Relaxed structures from a DFT study of an adlayer of chd on Al/Ru-terminated RuAl(110)

They can include metastable forms and reference structures, such as a clean host or a free molecule. Learned potentials proposed many of the starting structures, and made any amorphous part.

A slab (Al56C30H40Ru56), relaxed in rev-vdW-DF2 with the first 56 atoms held:
182
Lattice="14.6617 0 0 -4.8872 12.0953 0 0 0 25" pbc="T T F"
Al 3.665 0 6
Al 10.996 0 6
Ru 1.222 0.864 6
Ru 8.553 0.864 6
Al 6.109 1.728 6
Al 13.44 1.728 6
Ru 3.665 2.592 6
Ru 10.996 2.592 6
Al 1.222 3.456 6
Al 8.553 3.456 6
Ru -1.222 4.32 6
Ru 6.109 4.32 6
Al 3.665 5.184 6
Al 10.996 5.184 6
Ru 1.222 6.048 6
Ru 8.553 6.048 6
Al -1.222 6.912 6
Al 6.109 6.912 6
Ru 3.665 7.776 6
Ru 10.996 7.776 6
Al 1.222 8.639 6
Al 8.553 8.639 6
Ru -1.222 9.503 6
Ru 6.109 9.503 6
Al -3.665 10.367 6
Al 3.665 10.367 6
Ru 1.222 11.231 6
Ru 8.553 11.231 6
Al 0 0 8.116
Al 7.331 0 8.116
Ru 4.887 0.864 8.116
Ru 12.218 0.864 8.116
Al 2.444 1.728 8.116
Al 9.774 1.728 8.116
Ru 0 2.592 8.116
Ru 7.331 2.592 8.116
Al 4.887 3.456 8.116
Al 12.218 3.456 8.116
Ru 2.444 4.32 8.116
Ru 9.774 4.32 8.116
Al 0 5.184 8.116
Al 7.331 5.184 8.116
Ru -2.444 6.048 8.116
Ru 4.887 6.048 8.116
Al 2.444 6.912 8.116
Al 9.774 6.912 8.116
Ru 0 7.776 8.116
Ru 7.331 7.776 8.116
Al -2.444 8.639 8.116
Al 4.887 8.639 8.116
Ru 2.444 9.503 8.116
Ru 9.774 9.503 8.116
Al 0 10.367 8.116
Al 7.331 10.367 8.116
Ru -2.444 11.231 8.116
Ru 4.887 11.231 8.116
Ru 8.549 0.868 10.197
Al 6.111 1.743 10.248
Ru 3.669 2.584 10.218
Ru 10.997 2.591 10.197
Al 8.533 3.452 10.193
Ru -1.214 4.302 10.196
Ru 6.089 4.343 10.21
Al 11.009 5.19 10.178
Ru 8.568 6.04 10.202
Ru 1.229 6.054 10.196
Al -1.237 6.906 10.172
Ru 3.671 7.766 10.214
Ru 10.973 7.793 10.19
Al 1.234 8.65 10.169
Ru -1.215 9.501 10.2
Ru 6.109 9.503 10.226
Al 3.671 10.377 10.216
Ru 1.207 11.245 10.198
Ru 8.546 11.231 10.237
Al 3.656 0.006 10.262
Ru 1.213 0.881 10.253
Al 13.436 1.721 10.289
Al 1.244 3.459 10.258
Al 3.661 5.182 10.276
Al 6.122 6.919 10.258
Al 8.547 8.646 10.258
Al -3.663 10.39 10.258
Al 6.108 12.086 10.274
Al 9.755 1.721 12.235
Ru 9.803 4.336 12.245
Al -0.024 5.222 12.206
Al 7.327 5.189 12.249
Ru 0.022 7.782 12.225
Al -2.453 8.64 12.215
Al 2.457 12.075 12.232
Al 14.611 0.049 12.318
Al 2.476 1.694 12.289
Al 12.218 3.415 12.265
Al 4.839 3.488 12.291
Ru 12.192 6.06 12.251
Al 2.468 6.86 12.288
Al 9.761 6.952 12.332
Al 4.861 8.65 12.286
Ru 2.375 9.468 12.268
Al 7.335 10.324 12.293
Al -0.022 10.416 12.314
Ru 7.357 2.624 12.358
Ru 7.351 7.717 12.423
Ru -2.445 11.181 12.441
Ru 12.173 0.807 12.489
Ru 4.959 0.877 12.498
Ru 0.005 2.676 12.515
Ru 2.43 4.267 12.478
Ru 4.92 6.076 12.512
Ru 9.822 9.52 12.488
Ru 4.866 11.18 12.49
H 7.171 3.246 14.234
H -1.841 7.932 14.213
C 9.769 0.437 14.263
C 0.116 4.217 14.26
H -0.694 4.967 14.346
H 8.872 1.051 14.354
C 11.043 1.175 14.403
C 5.394 1.877 14.398
C 1.481 4.746 14.431
C 5.262 7.453 14.354
C 10.311 10.645 14.435
C 6.653 7.901 14.467
H 4.503 8.234 14.526
C -1.918 10.143 14.491
C -2.966 11.105 14.527
H 2.565 1.653 14.607
H 4.655 2.663 14.603
H 7.795 4.782 14.569
C 7.693 6.954 14.612
C 5.031 0.532 14.704
C 12.237 0.457 14.695
H 10.967 2.236 14.676
C 6.775 2.291 14.68
C -0.217 2.886 14.672
C 2.535 3.826 14.68
H 1.57 5.796 14.73
C 4.916 6.109 14.696
C 9.991 9.271 14.656
H 7.667 10.407 14.679
C 4.787 11.169 14.704
H 9.559 11.405 14.674
H 6.822 8.923 14.77
H -0.941 10.501 14.808
H 1.918 11.342 14.784
H 8.659 7.34 14.924
H 13.398 2.77 14.969
H 3.885 5.99 15.04
C -2.176 8.71 14.952
H 3.786 10.828 14.981
H -2.795 12.073 14.992
H 4.014 0.383 15.064
H 13.059 1.045 15.09
H 3.451 4.259 15.073
H 8.991 9.097 15.055
C 7.396 5.591 15.207
C 2.227 2.458 15.282
H 10.827 7.355 15.27
C 7.248 11.177 15.347
C 11.039 8.434 15.372
C 1.182 11.801 15.467
C 0.755 2.245 15.638
H 5.697 4.301 15.626
C 5.919 5.376 15.568
C 5.826 10.806 15.745
H 0.542 1.172 15.771
C 7.422 1.772 15.751
H -1.502 8.52 15.807
H 0.693 10.963 15.992
H 8.386 2.177 16.075
H 7.998 5.503 16.131
H 5.759 9.754 16.058
H 2.835 2.336 16.197
H 7.892 11.161 16.245
C 6.826 0.597 16.473
H 10.941 8.67 16.452
H 0.57 2.712 16.628
H 5.768 5.763 16.597
H 5.562 11.395 16.65
H 7.615 0.021 16.984
H 6.131 0.942 17.265

A slab (Al56C30H40Ru56), relaxed in rev-vdW-DF2 with the first 56 atoms held:
182
Lattice="14.6617 0 0 -4.8872 12.0953 0 0 0 25" pbc="T T F"
Al 3.665 0 6
Al 10.996 0 6
Ru 1.222 0.864 6
Ru 8.553 0.864 6
Al 6.109 1.728 6
Al 13.44 1.728 6
Ru 3.665 2.592 6
Ru 10.996 2.592 6
Al 1.222 3.456 6
Al 8.553 3.456 6
Ru -1.222 4.32 6
Ru 6.109 4.32 6
Al 3.665 5.184 6
Al 10.996 5.184 6
Ru 1.222 6.048 6
Ru 8.553 6.048 6
Al -1.222 6.912 6
Al 6.109 6.912 6
Ru 3.665 7.776 6
Ru 10.996 7.776 6
Al 1.222 8.639 6
Al 8.553 8.639 6
Ru -1.222 9.503 6
Ru 6.109 9.503 6
Al -3.665 10.367 6
Al 3.665 10.367 6
Ru 1.222 11.231 6
Ru 8.553 11.231 6
Al 0 0 8.116
Al 7.331 0 8.116
Ru 4.887 0.864 8.116
Ru 12.218 0.864 8.116
Al 2.444 1.728 8.116
Al 9.774 1.728 8.116
Ru 0 2.592 8.116
Ru 7.331 2.592 8.116
Al 4.887 3.456 8.116
Al 12.218 3.456 8.116
Ru 2.444 4.32 8.116
Ru 9.774 4.32 8.116
Al 0 5.184 8.116
Al 7.331 5.184 8.116
Ru -2.444 6.048 8.116
Ru 4.887 6.048 8.116
Al 2.444 6.912 8.116
Al 9.774 6.912 8.116
Ru 0 7.776 8.116
Ru 7.331 7.776 8.116
Al -2.444 8.639 8.116
Al 4.887 8.639 8.116
Ru 2.444 9.503 8.116
Ru 9.774 9.503 8.116
Al 0 10.367 8.116
Al 7.331 10.367 8.116
Ru -2.444 11.231 8.116
Ru 4.887 11.231 8.116
Ru 1.24 0.853 10.241
Ru 8.553 0.861 10.204
Al 13.451 1.725 10.181
Ru 3.688 2.584 10.205
Ru 10.976 2.588 10.175
Al 1.237 3.454 10.194
Ru -1.213 4.329 10.174
Ru 6.106 4.326 10.213
Al 3.68 5.189 10.226
Ru 8.554 6.034 10.23
Ru 1.216 6.057 10.205
Ru 3.676 7.765 10.198
Ru 10.995 7.77 10.222
Al 8.551 8.63 10.231
Ru -1.21 9.5 10.22
Ru 6.103 9.503 10.19
Al 3.651 10.349 10.21
Ru 1.224 11.238 10.209
Ru 8.564 11.229 10.227
Al 6.111 12.091 10.177
Al 6.13 1.75 10.262
Al 8.54 3.454 10.253
Al 10.991 5.187 10.281
Al -1.231 6.92 10.269
Al 6.118 6.915 10.286
Al 1.222 8.641 10.267
Al -3.641 10.368 10.279
Al -1.217 12.094 10.27
Al 12.21 3.454 12.146
Ru 12.191 0.866 12.242
Al 2.459 6.907 12.235
Al 4.879 8.665 12.244
Al 0.016 10.385 12.244
Al 14.657 -0.001 12.279
Al 2.5 1.735 12.306
Al 9.737 1.772 12.282
Ru -0.005 2.601 12.263
Al 4.886 3.501 12.281
Ru 2.429 4.305 12.283
Al -0.024 5.215 12.254
Al 7.328 5.15 12.272
Al 9.752 6.916 12.272
Al -2.448 8.598 12.28
Al 7.328 10.337 12.267
Ru 4.904 11.278 12.256
Al 2.448 12.059 12.264
Ru 7.329 7.826 12.447
Ru 9.805 9.478 12.427
Ru 4.938 0.928 12.469
Ru 7.318 2.626 12.479
Ru 9.809 4.301 12.492
Ru 12.196 5.953 12.5
Ru 4.886 6.117 12.534
Ru -0.043 7.813 12.483
Ru 2.437 9.493 12.455
Ru -2.423 11.244 12.477
H -1.777 10.386 13.908
H 11.783 1.762 14.249
C 6.288 0.65 14.289
H -0.939 3.014 14.324
C 1.046 7.231 14.289
C 2.221 8.126 14.286
C 6.264 6.082 14.357
H 3.167 7.609 14.404
C 9.271 10.725 14.419
H 1.762 11.724 14.41
C -3.28 12.043 14.45
C 7.343 1.645 14.458
C 10.351 3.404 14.519
H 5.01 3.935 14.529
C -1.876 4.977 14.507
H 6.654 5.08 14.518
H 1.266 6.166 14.475
C 7.294 7.115 14.476
H 4.881 9.35 14.461
C -4.72 11.997 14.513
C 4.927 0.948 14.633
C 10.291 4.832 14.562
C 11.522 5.635 14.57
C 6.91 8.481 14.583
C 10.001 9.489 14.577
H 0.275 10.604 14.633
H 8.197 10.774 14.618
C 6.977 2.991 14.693
C -0.198 7.799 14.717
C 2.15 9.502 14.659
H 2.056 0.892 14.778
H 8.325 1.263 14.76
C 4.925 6.393 14.775
H 8.281 6.803 14.829
C -2.52 10.816 14.783
H 4.332 0.094 14.939
H 14.28 0.767 14.889
C 11.631 2.671 14.906
H 9.476 2.897 14.924
C 12.916 3.518 14.925
H -1.013 5.525 14.883
H 9.405 5.296 15.009
H 11.454 6.636 15.01
H -0.987 7.109 15
H 9.424 8.646 14.968
H 7.693 9.131 14.951
H 7.767 3.63 15.098
H 4.311 5.565 15.136
H -2.738 8.698 15.135
H 3.064 9.92 15.09
C 5.587 3.315 15.24
C 5.552 8.833 15.18
C -3.327 9.62 15.264
C 0.872 9.996 15.33
H -1.72 11.06 15.496
C 4.721 2.112 15.568
H 3.661 2.423 15.6
C 4.888 7.584 15.739
C -0.026 8.868 15.778
H 11.468 2.239 15.911
H -1.345 3.535 15.956
H 5.707 9.572 15.987
H 5.697 3.942 16.142
H 3.883 7.802 16.122
H -0.984 9.259 16.141
H 1.12 10.655 16.18
H -3.492 9.742 16.357
H 4.97 1.745 16.586
H 5.479 7.256 16.62
H 0.434 8.357 16.65

A slab (Al56C30H40Ru56), relaxed in rev-vdW-DF2 with the first 56 atoms held:
182
Lattice="14.6617 0 0 -4.8872 12.0953 0 0 0 25" pbc="T T F"
Al 3.665 0 6
Al 10.996 0 6
Ru 1.222 0.864 6
Ru 8.553 0.864 6
Al 6.109 1.728 6
Al 13.44 1.728 6
Ru 3.665 2.592 6
Ru 10.996 2.592 6
Al 1.222 3.456 6
Al 8.553 3.456 6
Ru -1.222 4.32 6
Ru 6.109 4.32 6
Al 3.665 5.184 6
Al 10.996 5.184 6
Ru 1.222 6.048 6
Ru 8.553 6.048 6
Al -1.222 6.912 6
Al 6.109 6.912 6
Ru 3.665 7.776 6
Ru 10.996 7.776 6
Al 1.222 8.639 6
Al 8.553 8.639 6
Ru -1.222 9.503 6
Ru 6.109 9.503 6
Al -3.665 10.367 6
Al 3.665 10.367 6
Ru 1.222 11.231 6
Ru 8.553 11.231 6
Al 0 0 8.116
Al 7.331 0 8.116
Ru 4.887 0.864 8.116
Ru 12.218 0.864 8.116
Al 2.444 1.728 8.116
Al 9.774 1.728 8.116
Ru 0 2.592 8.116
Ru 7.331 2.592 8.116
Al 4.887 3.456 8.116
Al 12.218 3.456 8.116
Ru 2.444 4.32 8.116
Ru 9.774 4.32 8.116
Al 0 5.184 8.116
Al 7.331 5.184 8.116
Ru -2.444 6.048 8.116
Ru 4.887 6.048 8.116
Al 2.444 6.912 8.116
Al 9.774 6.912 8.116
Ru 0 7.776 8.116
Ru 7.331 7.776 8.116
Al -2.444 8.639 8.116
Al 4.887 8.639 8.116
Ru 2.444 9.503 8.116
Ru 9.774 9.503 8.116
Al 0 10.367 8.116
Al 7.331 10.367 8.116
Ru -2.444 11.231 8.116
Ru 4.887 11.231 8.116
Ru 1.238 0.854 10.237
Ru 8.556 0.873 10.189
Al 6.1 1.727 10.229
Al 13.46 1.734 10.239
Ru 3.652 2.613 10.215
Ru 11.004 2.593 10.18
Ru -1.215 4.32 10.244
Ru 6.111 4.313 10.204
Al 10.967 5.177 10.227
Ru 1.224 6.023 10.2
Ru 8.545 6.057 10.212
Al -1.196 6.928 10.198
Ru 3.667 7.777 10.218
Ru 10.983 7.778 10.217
Al 1.216 8.62 10.22
Ru -1.232 9.52 10.179
Ru 6.12 9.475 10.21
Al 3.682 10.368 10.201
Ru 1.236 11.236 10.174
Ru 8.554 11.224 10.204
Al 6.107 12.085 10.194
Al 3.667 0.02 10.267
Al 1.188 3.432 10.282
Al 8.568 3.464 10.275
Al 3.696 5.204 10.253
Al 6.097 6.904 10.293
Al 8.551 8.633 10.278
Al -3.692 10.347 10.252
Al 9.809 1.733 12.226
Al 4.95 3.39 12.231
Al 12.17 3.513 12.234
Al 7.323 5.19 12.213
Al 2.419 6.949 12.239
Al -2.459 8.696 12.224
Al 0.026 10.355 12.162
Al 7.315 10.404 12.222
Al -4.838 12.032 12.19
Al 7.327 0.044 12.283
Ru 12.22 0.881 12.332
Al 2.437 1.783 12.259
Al 0.054 5.173 12.323
Ru -2.4 6.093 12.251
Al 9.796 6.881 12.268
Al 4.88 8.61 12.295
Ru 2.478 9.549 12.293
Ru 4.89 11.223 12.273
Ru 4.882 0.792 12.438
Ru 7.351 2.565 12.415
Ru 2.472 4.396 12.396
Ru -0.019 7.811 12.389
Ru -2.375 11.249 12.442
Ru 9.772 4.284 12.541
Ru 7.346 7.829 12.508
Ru 4.871 6.028 12.571
Ru 9.768 9.491 12.586
Ru -0.096 2.501 12.813
H 7.627 6.809 13.928
C -0.209 9.345 14.116
H 1.919 10.064 14.144
H 12.245 1.014 14.239
H 9.626 0.747 14.331
C 13.194 1.689 14.259
H 12.125 3.554 14.285
C -1.51 10.089 14.271
C 13.129 3.125 14.447
C 8.583 4.279 14.447
C 4.301 4.586 14.376
H 2.469 7.748 14.431
H -0.351 8.272 14.422
C 7.483 9.025 14.403
C 8.534 10.06 14.415
C -1.528 11.512 14.431
H 0.06 0.078 14.501
C 4.657 0.117 14.52
C -0.149 1.149 14.501
C 7.757 1.906 14.544
C 7.496 3.298 14.464
H 4.744 3.587 14.512
C 2.854 4.645 14.513
C 4.5 6.993 14.611
C 10.262 8.396 14.558
H 8.172 11.069 14.624
C 9.919 3.854 14.733
C 5.136 5.715 14.663
C 9.917 9.778 14.668
H 2.457 3.689 14.844
H 6.535 3.654 14.834
H 8.273 5.275 14.758
C 7.848 7.651 14.802
H 11.301 8.109 14.755
H 6.516 9.385 14.777
H -2.293 9.527 14.777
C 0.997 9.968 14.826
H 6.903 1.324 14.873
H 1.856 1.761 14.943
C 0.823 2.124 14.876
H 5.13 7.85 14.869
H 4.552 1.132 14.951
H 6.151 5.57 15.028
H -2.384 11.941 14.975
C 9.097 1.411 15.063
H 10.58 4.628 15.147
H 9.622 6.407 15.051
C 3.078 7.132 15.124
H -4.065 10.537 15.062
C 9.296 7.44 15.222
H -0.629 4.863 15.306
H 1.294 5.923 15.337
C 2.387 5.795 15.397
C 0.724 11.366 15.376
C 10.025 2.545 15.514
H 7.139 7.256 15.546
H 11.059 2.177 15.572
C -0.858 3.825 15.603
H 1.362 9.308 15.631
H 1.686 11.857 15.579
H 8.915 0.741 15.924
C 0.408 3.071 15.993
H 3.103 7.723 16.06
H 1.212 3.757 16.276
H 9.361 7.605 16.318
H 2.618 5.506 16.444
H 0.235 11.241 16.365
H -1.563 3.893 16.454
H 9.748 2.809 16.555
H 0.217 2.447 16.887

A slab (Al56C36H48Ru56), relaxed in rev-vdW-DF2 with the first 56 atoms held:
196
Lattice="14.6617 0 0 -4.8872 12.0953 0 0 0 25" pbc="T T F"
Al 3.665 0 6
Al 10.996 0 6
Ru 1.222 0.864 6
Ru 8.553 0.864 6
Al 6.109 1.728 6
Al 13.44 1.728 6
Ru 3.665 2.592 6
Ru 10.996 2.592 6
Al 1.222 3.456 6
Al 8.553 3.456 6
Ru -1.222 4.32 6
Ru 6.109 4.32 6
Al 3.665 5.184 6
Al 10.996 5.184 6
Ru 1.222 6.048 6
Ru 8.553 6.048 6
Al -1.222 6.912 6
Al 6.109 6.912 6
Ru 3.665 7.776 6
Ru 10.996 7.776 6
Al 1.222 8.639 6
Al 8.553 8.639 6
Ru -1.222 9.503 6
Ru 6.109 9.503 6
Al -3.665 10.367 6
Al 3.665 10.367 6
Ru 1.222 11.231 6
Ru 8.553 11.231 6
Al 0 0 8.116
Al 7.331 0 8.116
Ru 4.887 0.864 8.116
Ru 12.218 0.864 8.116
Al 2.444 1.728 8.116
Al 9.774 1.728 8.116
Ru 0 2.592 8.116
Ru 7.331 2.592 8.116
Al 4.887 3.456 8.116
Al 12.218 3.456 8.116
Ru 2.444 4.32 8.116
Ru 9.774 4.32 8.116
Al 0 5.184 8.116
Al 7.331 5.184 8.116
Ru -2.444 6.048 8.116
Ru 4.887 6.048 8.116
Al 2.444 6.912 8.116
Al 9.774 6.912 8.116
Ru 0 7.776 8.116
Ru 7.331 7.776 8.116
Al -2.444 8.639 8.116
Al 4.887 8.639 8.116
Ru 2.444 9.503 8.116
Ru 9.774 9.503 8.116
Al 0 10.367 8.116
Al 7.331 10.367 8.116
Ru -2.444 11.231 8.116
Ru 4.887 11.231 8.116
Ru 1.213 0.878 10.247
Ru 8.558 0.855 10.198
Ru 3.67 2.579 10.216
Ru 10.994 2.601 10.192
Al 8.515 3.439 10.201
Ru -1.218 4.305 10.194
Ru 6.089 4.347 10.215
Al 11.008 5.196 10.178
Ru 8.565 6.03 10.202
Ru 1.223 6.056 10.196
Al -1.228 6.911 10.201
Ru 3.669 7.789 10.217
Ru 10.975 7.795 10.204
Al 1.226 8.646 10.229
Al 8.544 8.636 10.248
Ru -1.216 9.491 10.19
Ru 6.108 9.518 10.223
Ru 8.562 11.224 10.226
Ru 1.218 11.253 10.2
Al 11.023 0.009 10.258
Al 6.128 1.748 10.266
Al 13.44 1.724 10.28
Al 1.242 3.458 10.255
Al 3.662 5.194 10.255
Al 6.118 6.928 10.258
Al -3.645 10.388 10.251
Al 3.668 10.374 10.26
Al -1.246 12.086 10.257
Al 9.753 1.737 12.221
Al 12.208 3.42 12.248
Ru 9.787 4.332 12.238
Al -0.027 5.218 12.194
Al -2.407 8.618 12.241
Al -0.029 10.392 12.234
Al 2.477 12.065 12.247
Al 14.626 0.04 12.302
Al 2.456 1.683 12.282
Al 4.88 3.484 12.261
Al 7.325 5.173 12.259
Ru 12.166 6.048 12.266
Al 2.476 6.846 12.26
Al 9.752 6.94 12.339
Al 4.854 8.69 12.285
Al 7.358 10.327 12.276
Ru 4.925 0.833 12.418
Ru 2.46 4.251 12.447
Ru 0.056 7.733 12.367
Ru 7.357 7.72 12.412
Ru 2.387 9.431 12.382
Ru 9.823 9.508 12.447
Ru 12.232 0.828 12.477
Ru 7.362 2.578 12.483
Ru -0.002 2.675 12.512
Ru 4.91 6.099 12.506
Ru -2.453 11.149 12.481
Ru 4.947 11.252 12.467
H -0.189 8.506 14.1
H 1.719 9.89 14.071
C 9.967 0.629 14.2
H 9.101 1.299 14.244
C 0.072 4.216 14.198
C 5.017 1.961 14.329
C 6.145 2.887 14.284
C 1.445 4.721 14.347
H -0.724 4.986 14.258
C 5.235 7.521 14.264
C 11.254 1.304 14.404
H 5.851 3.929 14.39
H -2.137 7.875 14.356
C 6.612 7.992 14.423
H 4.473 8.303 14.405
C 10.253 10.733 14.376
H 4.068 2.434 14.512
H 1.557 5.781 14.546
C 5.158 0.584 14.63
H 7.546 4.874 14.554
C 7.657 7.057 14.61
C 0.734 8.014 14.565
C 1.867 8.854 14.568
C 9.841 9.379 14.609
C -2.028 10.1 14.558
C -3.012 11.126 14.556
H 9.532 11.533 14.563
H 2.177 11.624 14.572
C 12.384 0.504 14.697
H 2.403 1.635 14.653
H 11.22 2.369 14.667
C -0.288 2.916 14.669
C 2.482 3.82 14.678
C 4.883 6.203 14.711
H 6.742 9.022 14.718
H 7.642 10.454 14.669
C 4.878 11.376 14.65
C 7.412 2.438 14.757
H 8.607 7.454 14.945
H 8.817 9.26 14.949
H -1.031 10.396 14.894
H 3.849 11.141 14.906
H 4.259 0.112 15.028
H 13.322 2.833 14.955
H 3.844 6.102 15.038
H -2.806 12.08 15.037
H 13.258 1.023 15.068
H 8.124 3.202 15.083
H 3.391 4.272 15.075
C -2.415 8.703 15.051
C 7.33 5.712 15.237
C 6.457 0.123 15.274
C 2.13 2.474 15.316
C 7.294 11.241 15.349
H 10.524 7.469 15.397
C 10.787 8.541 15.432
C 0.659 2.321 15.687
C 5.883 5.662 15.73
C 2.739 8.877 15.732
C 5.852 10.961 15.73
C 7.305 1.291 15.759
H -0.287 6.476 15.757
H 3.513 9.639 15.778
H 0.437 1.26 15.89
C 0.404 7.321 15.888
H -1.807 8.507 15.944
H 5.723 9.913 16.042
H 8.287 0.934 16.099
H 5.623 4.659 16.101
H 8.017 5.556 16.088
H 1.346 11.534 16.113
H 2.745 2.342 16.225
H 7.939 11.168 16.244
H 2.057 5.968 16.441
H -0.147 8.074 16.486
H 10.653 8.86 16.487
H 0.476 2.854 16.644
H 5.804 6.332 16.612
H 5.601 11.57 16.625
H 6.817 1.733 16.654
C 1.605 6.925 16.761
C 2.639 8.002 16.757
H 3.352 8.055 17.584
H 1.247 6.74 17.788

A slab (Al56C36H48Ru56), relaxed in rev-vdW-DF2 with the first 56 atoms held:
196
Lattice="14.6617 0 0 -4.8872 12.0953 0 0 0 25" pbc="T T F"
Al 3.665 0 6
Al 10.996 0 6
Ru 1.222 0.864 6
Ru 8.553 0.864 6
Al 6.109 1.728 6
Al 13.44 1.728 6
Ru 3.665 2.592 6
Ru 10.996 2.592 6
Al 1.222 3.456 6
Al 8.553 3.456 6
Ru -1.222 4.32 6
Ru 6.109 4.32 6
Al 3.665 5.184 6
Al 10.996 5.184 6
Ru 1.222 6.048 6
Ru 8.553 6.048 6
Al -1.222 6.912 6
Al 6.109 6.912 6
Ru 3.665 7.776 6
Ru 10.996 7.776 6
Al 1.222 8.639 6
Al 8.553 8.639 6
Ru -1.222 9.503 6
Ru 6.109 9.503 6
Al -3.665 10.367 6
Al 3.665 10.367 6
Ru 1.222 11.231 6
Ru 8.553 11.231 6
Al 0 0 8.116
Al 7.331 0 8.116
Ru 4.887 0.864 8.116
Ru 12.218 0.864 8.116
Al 2.444 1.728 8.116
Al 9.774 1.728 8.116
Ru 0 2.592 8.116
Ru 7.331 2.592 8.116
Al 4.887 3.456 8.116
Al 12.218 3.456 8.116
Ru 2.444 4.32 8.116
Ru 9.774 4.32 8.116
Al 0 5.184 8.116
Al 7.331 5.184 8.116
Ru -2.444 6.048 8.116
Ru 4.887 6.048 8.116
Al 2.444 6.912 8.116
Al 9.774 6.912 8.116
Ru 0 7.776 8.116
Ru 7.331 7.776 8.116
Al -2.444 8.639 8.116
Al 4.887 8.639 8.116
Ru 2.444 9.503 8.116
Ru 9.774 9.503 8.116
Al 0 10.367 8.116
Al 7.331 10.367 8.116
Ru -2.444 11.231 8.116
Ru 4.887 11.231 8.116
Ru 1.215 0.872 10.244
Ru 8.541 0.886 10.206
Al 6.101 1.739 10.247
Ru 3.661 2.584 10.214
Ru 10.997 2.588 10.203
Al 8.567 3.487 10.249
Ru -1.231 4.318 10.205
Ru 6.102 4.338 10.221
Al 10.989 5.18 10.242
Ru 1.227 6.045 10.19
Ru 8.56 6.052 10.195
Al -1.226 6.915 10.179
Ru 3.661 7.767 10.203
Ru 10.985 7.789 10.197
Al 1.223 8.642 10.166
Ru -1.214 9.505 10.196
Ru 6.115 9.493 10.201
Al 3.674 10.384 10.193
Ru 1.208 11.237 10.201
Ru 8.534 11.243 10.237
Al 3.667 0.012 10.266
Al 13.435 1.728 10.28
Al 1.229 3.453 10.262
Al 3.666 5.175 10.275
Al 6.117 6.905 10.251
Al 8.56 8.656 10.258
Al -3.672 10.382 10.263
Al 6.074 12.069 10.266
Al 9.757 1.785 12.238
Al -0.013 5.204 12.217
Ru 0.038 7.802 12.243
Al -2.447 8.65 12.225
Al 4.886 8.613 12.229
Ru 2.381 9.483 12.238
Al 2.454 12.093 12.229
Al 14.594 0.038 12.32
Al 2.479 1.685 12.288
Ru 7.346 2.611 12.338
Al 12.238 3.388 12.259
Al 4.841 3.48 12.289
Al 7.37 5.177 12.256
Ru -2.403 6.067 12.309
Al 2.447 6.851 12.257
Al 9.742 6.939 12.28
Al 7.328 10.297 12.27
Al -0.023 10.419 12.332
Ru 7.344 7.697 12.422
Ru -2.427 11.189 12.415
Ru 12.097 0.761 12.471
Ru 4.971 0.892 12.534
Ru 0.025 2.618 12.499
Ru 2.436 4.256 12.474
Ru 9.876 4.352 12.535
Ru 4.889 6.068 12.493
Ru 9.825 9.515 12.51
Ru 4.807 11.083 12.473
H -2.53 6.853 13.994
H 7.237 3.304 14.229
C 0.166 4.111 14.241
C 4.986 7.52 14.248
C 9.464 0.098 14.289
C 10.665 0.943 14.27
H -0.678 4.803 14.33
C 10.339 5.509 14.334
H 8.527 0.64 14.401
C 5.436 1.967 14.406
H 10.447 1.999 14.42
C 1.494 4.715 14.426
C 6.35 8.041 14.358
H 4.182 8.265 14.368
C 10.22 10.815 14.366
C 11.743 5.911 14.525
H 9.63 6.328 14.53
C -3.073 11.321 14.475
H 4.703 2.759 14.6
H 7.478 5.008 14.586
C 7.426 7.176 14.648
H -1.767 8.251 14.564
H 6.445 9.093 14.56
C -1.988 10.418 14.577
H 9.439 11.56 14.573
C 11.955 0.454 14.652
C 5.057 0.63 14.733
H 2.709 1.7 14.655
C 6.816 2.373 14.696
C -0.087 2.765 14.67
C 2.588 3.852 14.688
H 1.525 5.775 14.706
C 4.691 6.189 14.67
C 9.962 9.443 14.691
H 7.608 10.444 14.723
H 1.935 0.245 14.81
C 9.991 4.202 14.803
C 4.693 10.858 14.756
H 1.917 11.4 14.817
H -1.034 10.845 14.858
H 13.54 2.586 14.96
H 3.653 6.059 14.982
H 8.318 7.654 15.045
H 3.75 10.365 15.017
H 4.046 0.517 15.121
H 12.625 1.191 15.091
H 3.493 4.32 15.056
H 8.955 9.248 15.062
H 11.817 3.049 15.187
H 8.972 4.065 15.156
C -2.2 9.049 15.193
C 2.344 2.493 15.326
C 7.147 5.813 15.259
C 7.141 11.204 15.37
C 1.191 11.881 15.495
C 5.686 5.572 15.63
C 11.004 8.793 15.584
C 0.888 2.244 15.698
C 11.02 3.562 15.743
C 12.386 5.595 15.676
H 10.815 7.721 15.716
C 7.458 1.832 15.761
H 5.516 4.491 15.768
C 5.773 10.705 15.823
H 0.708 1.184 15.935
H -1.299 6.026 15.919
H 0.684 11.054 16.021
H 8.441 2.197 16.067
H -1.58 9.011 16.109
H 2.971 2.412 16.233
H 7.771 5.7 16.163
H 5.84 9.686 16.23
H 7.811 11.292 16.244
H 10.543 2.804 16.385
C 6.849 0.669 16.494
H 0.675 2.798 16.637
C 11.727 4.623 16.604
H 5.493 6.035 16.621
H 10.85 9.244 16.588
H 5.437 11.339 16.671
H 7.636 0.088 17.003
H 6.162 1.026 17.288
H 12.469 4.146 17.265
H 10.997 5.135 17.264
